compound, system, functional, remark, result
gas-phase ligand-exchange reaction IrH2F4 + BH3 → IrH3F3 + BH2F, -, ωB97X-D3(BJ), "a species has a lower, rearranged form; a species is a high-lying quartet, not what would really form", distance between the newly bonded Ir and H atoms in the first product 1.58 Å; BO_Mayer(Ir–H) of the new bond in product 1 0.85; Ir Hirshfeld charge (first product) 0.54 e
complex formed between IrH(CO)4 and NH2 prior to the gas-phase abstraction yielding Ir(CO)4 and NH3, doublet spin state, ωB97X-D3(BJ), -, length of the Ir–H bond that is cleaved in the reaction 1.62 Å; Mayer bond order for the iridium–hydrogen bond that undergoes cleavage in the reaction 0.76; N-H internuclear distance for the bond formed in going from reactants to products 4.53 Å; N–H Mayer BO (bond made in the reaction) 0.00